At the transition-state theory on HSE06-D3(BJ)//r2SCAN+rVV10 level, tetrakis(dimethylamido)hafnium adsorbed on a full inhibitor layer of butanethiol (bound by BuSH + NH2* → C4H9S* + NH3; 3.4 per nm²), less one molecule per cell, on NH2/H-terminated Si(100)-(2×1) (one of each per dimer, all NH2 on the same side of the dimer row) (1.18 nm² surface unit cell, gas-phase pressure of 10 Pa) (remark: not checked against measurements; with estimated vibrations) shows a log10 of the equilibrium fractional coverage by the intact molecule, ignoring reactions (250 °C) of -7.7.

According to transition-state theory on optB88-vdW//r2SCAN+rVV10, the reaction MoCl5 → MoCl4* + Cl* at a full inhibitor layer of butanethiol (bound by BuSH → C4H9S* + ½ H2; 5.4 per nm²) on bare (111) face of platinum (1.67 nm² surface unit cell, gas-phase pressure of 10 Pa) (remark: not checked against measurements; an unconfirmed saddle; each molecule is taken to wait as the bound ion; includes a rearrangement of the surface; the adsorbed precursor is ionized, so this holds only at about one per cell; the inhibitors move aside, over an unknown barrier; the product can fall back, so it assumes a further step that takes 1 s; with estimated vibrations) has a log10 of the net rate per site in s⁻¹, ignoring competing reactions (250 °C) of -26.8, a log10 of the net rate per site in s⁻¹, ignoring competing reactions (400 °C) of -23.8 and a log10 of the net rate per site in s⁻¹, ignoring competing reactions (550 °C) of -21.9.

At the rev-vdW-DF2//r2SCAN+rVV10 level, the reaction [C4H12NSi]* + RuCpEt(CO)2 → [C4H12NSi]Ru(C5H5)Et(CO)* + CO (RuCpEt(CO)2 = dicarbonyl(cyclopentadienyl)(ethyl)ruthenium) at a full inhibitor layer of bis(dimethylamino)dimethylsilane (bound by SiMe2(NMe2)2 + H* → SiC4H12N* + C2H7N; 2.1 per nm²) on amorphous SiO2 with 4.1 OH per nm² (1.45 nm² cell) (remark: not checked against measurements; one patch of a glass that a learned potential made; the slab has a lower form) shows a reaction energy (from the separated reactants to the adsorbed products) of 1.02 eV and a reaction energy (from the separated reactants to the separated products) of 1.18 eV.

At the transition-state theory on optB88-vdW//r2SCAN+rVV10 level, the reaction HfCp2Me2 → C12H15Hf* + H* (by C-H scission; HfCp2Me2 = bis(cyclopentadienyl)dimethylhafnium) at a full inhibitor layer of acetylacetone (enol) (bound by Hacac → C5H7O2* + ½ H2; 2.5 per nm²), less one molecule per cell, on bare Ru(0001) (1.57 nm² cell, gas at 10 Pa) (remark: not checked against measurements; with estimated vibrations) shows a Arrhenius activation energy of the reaction from the adsorbed state (250 °C) of 1.00 eV, a log10 of the rate constant of the reaction from the adsorbed state in s⁻¹ (250 °C) of 3.5, a log10 of the reverse rate constant in s⁻¹ (250 °C) of 5.5 and a log10 of the reaction probability per collision (250 °C) of -4.1.

According to transition-state theory on rev-vdW-DF2//r2SCAN+rVV10, the reaction ZrCp(NMe2)3 → Zr(C5H5)(NMe2)2* + NMe2* (ZrCp(NMe2)3 = (cyclopentadienyl)tris(dimethylamido)zirconium) at a full inhibitor layer of butanethiol (bound by BuSH → C4H9S* + ½ H2; 5.6 per nm²), less one molecule per cell, on bare TiN(100) (1.78 nm² cell, gas at 10 Pa) (remark: not checked against measurements; from a constrained structure, not a true saddle; its electronic state is in doubt; the inhibitors move aside, over an unknown barrier; the reference layer relaxed to a lower form; with estimated vibrations) has a log10 of the rate constant of the reaction from the adsorbed state in s⁻¹ (250 °C) of -47.1.

At the r2SCAN+rVV10 level, the reaction Si(OH)(OtBu)3 → Si(OH)(OtBu)2* + OtBu* (Si(OH)(OtBu)3 = tris(tert-butoxy)(hydroxy)silane) at a full inhibitor layer of butanethiol (bound by BuSH → C4H9S* + ½ H2; 6.1 per nm²), less one molecule per cell, on bare (110) face of tungsten (surface cell area 1.48 nm²) (remark: not checked against measurements; a surface atom is drawn up, over an unknown barrier; from a constrained structure, not a true saddle; the reference layer relaxed to a lower form) shows a transition-state energy (relative to the separated reactants) of 6.57 eV, an activation barrier (from the adsorbed state) of 7.31 eV and a shift of the transition-state energy by the inhibitor (inhibited less uninhibited surface, each at its best site) of 8.43 eV.

According to transition-state theory on rev-vdW-DF2//r2SCAN+rVV10, (cyclopentadienyl)indium adsorbed on a full inhibitor layer of (dimethylamino)trimethylsilane (bound by SiMe3(NMe2) + H* → SiC3H9* + C2H7N; 2.5 per nm²) on a-HfO2 with an OH site density of 6.7 sites/nm² (surface cell area 1.19 nm²) (remark: not checked against measurements; one patch of a glass that a learned potential made; with estimated vibrations) has a Arrhenius activation energy of molecular desorption (250 °C) of 0.42 eV, a log10 of the rate constant of molecular desorption in s⁻¹ (150 °C) of 11.0, a log10 of the rate constant of molecular desorption in s⁻¹ (250 °C) of 12.0 and a log10 of the rate constant of molecular desorption in s⁻¹ (350 °C) of 12.7.

According to optB88-vdW//r2SCAN+rVV10, the reaction Ru(tmm)(CO)3 → Ru(tmm)(CO)2* + CO (Ru(tmm)(CO)3 = tricarbonyl(trimethylenemethane)ruthenium) at a full inhibitor layer of bis(dimethylamino)dimethylsilane (bound by SiMe2(NMe2)2 + H* → SiC4H12N* + C2H7N; 2.0 per nm²), less one molecule per cell, on amorphous MoO3, OH coverage 4.1 nm⁻² (native MoOx model) (surface cell area 1.46 nm²) (remark: not checked against measurements; one patch of a glass that a learned potential made) has a reaction energy (from the separated reactants to the adsorbed products) of 0.19 eV and a reaction energy (from the separated reactants to the separated products) of 0.46 eV.

According to transition-state theory on rev-vdW-DF2//r2SCAN+rVV10, the reaction [C4H3S]* + HfCp(NMe2)3 → NMe2* + [C4H3S]Hf(C5H5)(NMe2)2* (HfCp(NMe2)3 = (cyclopentadienyl)tris(dimethylamido)hafnium) at a full inhibitor layer of thiophene (bound by thiophene → C4H3S* + ½ H2; 4.7 per nm²), less one molecule per cell, on bare (111) face of copper (1.48 nm² surface unit cell, gas-phase pressure of 10 Pa) (remark: not checked against measurements; from a constrained structure, not a true saddle; with estimated vibrations) has a log10 of the rate constant of the reaction from the adsorbed state in s⁻¹ (250 °C) of -11.3.

At the optB88-vdW//r2SCAN+rVV10 level, MoCl5 adsorbed on a full inhibitor layer of FC6H4NH2 (bound by FC6H4NH2 + OH* → C6H5NF* + H2O; 3.6 per nm²), less one molecule per cell, on a-Al2O3 with an OH site density of 7.2 sites/nm² (surface cell area 1.11 nm²) (remark: not checked against measurements; includes a rearrangement of the surface; one patch of a glass that a learned potential made; the slab has a lower form) shows a molecular adsorption energy (negative if bound) of -1.22 eV.

According to transition-state theory on r2SCAN+rVV10, H2 adsorbed on a full inhibitor layer of butanethiol (bound by BuSH + OH* → C4H9S* + H2O; 3.8 per nm²) on disordered RuO2 layer on Ru(0001), with 3.8 OH per nm² (a model of ruthenium's native oxide) (1.57 nm² cell) (remark: this method missed its lab check on layers' densities and losses; a structure isn't fully relaxed; one patch of a glass that a learned potential made) has a Arrhenius activation energy of molecular desorption (250 °C) of 0.29 eV, a log10 of the prefactor of molecular desorption in s⁻¹ (250 °C) of 15.6, a log10 of the rate constant of molecular desorption in s⁻¹ (150 °C) of 12.1 and a log10 of the rate constant of molecular desorption in s⁻¹ (250 °C) of 12.8.

At the transition-state theory on optB88-vdW//r2SCAN+rVV10 level, the reaction O-H* + Mo(PhEt)2 → O-Mo(PhEt)(PhEt·H)* (Mo(PhEt)2 = bis(ethylbenzene)molybdenum) on amorphous WO3 with an OH density of 4.1 nm⁻², as a model of native W oxide (1.46 nm² surface unit cell, gas-phase pressure of 10 Pa) (remark: r2SCAN+rVV10 missed its lab check on sticking probabilities; a lower path may exist; a spin crossing wasn't calculated; an electron probably moves on adsorption; one patch of a glass that a learned potential made; the adsorbed molecule is an ion; the path was followed in a higher electronic state; with estimated vibrations) shows a log10 of the rate constant of the reaction from the adsorbed state in s⁻¹ (250 °C) of 0.8.

At the transition-state theory on r2SCAN+rVV10 level, the reaction O-H* + HfCl4 → O-HfCl3* + HCl at a full inhibitor layer of acetic acid (bound by AcOH + OH* → C2H3O2* + H2O; 4.5 per nm²), less one molecule per cell, on hydroxylated monoclinic ZrO2(-111) with 4.5 bridging OH nm⁻² (1.33 nm² surface unit cell, gas-phase pressure of 10 Pa) (remark: not checked against measurements; with estimated vibrations) shows a log10 of the rate constant of desorption of the gaseous product in s⁻¹ (250 °C) of 9.0 and a log10 of the reaction probability per collision (250 °C) of 0.0.

According to transition-state theory on rev-vdW-DF2//r2SCAN+rVV10, dicobalt hexacarbonyl tert-butylacetylene adsorbed on bare (0001) face of cobalt (1.47 nm² surface unit cell, gas-phase pressure of 10 Pa) (remark: this method missed its lab check on desorption) has a log10 of the equilibrium fractional coverage by the intact molecule, ignoring reactions (250 °C) of 0.0.

At the rev-vdW-DF2//r2SCAN+rVV10 level, a full inhibitor layer of (dimethylamino)trimethylsilane (bound by SiMe3(NMe2) + H* → SiC3H9* + C2H7N) on Si0.5Ge0.5(100) with Si-OH and Ge-H on every dimer, zigzagging between the two sides of the row (1.22 nm² supercell, coverage of 3.3 molecules/nm²) (remark: r2SCAN+rVV10 missed its lab check on layers' densities and losses) shows a mean reaction energy per molecule of -0.90 eV.

According to transition-state theory on optB88-vdW//r2SCAN+rVV10, tetrakis(dimethylamido)hafnium adsorbed on a full inhibitor layer of (dimethylamino)trimethylsilane (bound by SiMe3(NMe2) + H* → SiC3H9* + C2H7N; 2.8 per nm²), less one molecule per cell, on (0001)-oriented wurtzite ZnO with a hydroxyl-terminated surface carrying 5.6 bridged OH groups/nm² (1.44 nm² surface unit cell, gas-phase pressure of 10 Pa) (remark: not checked against measurements; the polar slab has an unscreened field; with estimated vibrations) has a log10 of the equilibrium fractional coverage by the intact molecule, ignoring reactions (250 °C) of -3.6.

According to transition-state theory on HSE06-D3(BJ)//r2SCAN+rVV10, the reaction [C4H9S]* + Hf(NMe2)4 → NMe2* + [C4H9S]Hf(NMe2)3 (Hf(NMe2)4 = tetrakis(dimethylamido)hafnium) at a full inhibitor layer of butanethiol (bound by BuSH + OH* → C4H9S* + H2O; 5.8 per nm²), less one molecule per cell, on hydroxylated hexagonal La2O3(0001), with 10.0 OH per nm² (1.20 nm² cell, gas at 10 Pa) (remark: not checked against measurements; from a constrained structure, not a true saddle; other bonds change too; the final products' energy is unknown; the slab has a lower form; the surface has many forms, and lower ones may exist; with estimated vibrations) has a log10 of the net rate per site in s⁻¹, ignoring competing reactions (150 °C) of -50.1, a log10 of the net rate per site in s⁻¹, ignoring competing reactions (250 °C) of -42.0 and a log10 of the net rate per site in s⁻¹, ignoring competing reactions (350 °C) of -36.6.

At the optB88-vdW//r2SCAN+rVV10 level, the reaction [C4H9S]* + Hf(NMe2)4 → NMe2* + [C4H9S]Hf(NMe2)3 (Hf(NMe2)4 = tetrakis(dimethylamido)hafnium) at a full inhibitor layer of butanethiol (bound by BuSH → C4H9S* + ½ H2; 5.0 per nm²), less one molecule per cell, on Mo(110) surface covered by half a monolayer of oxygen on triply coordinated sites in a (2×1) pattern (surface cell area 1.82 nm²) (remark: not checked against measurements; the reference layer relaxed to a lower form) shows a reaction energy (from the separated reactants to the adsorbed products) of 0.54 eV.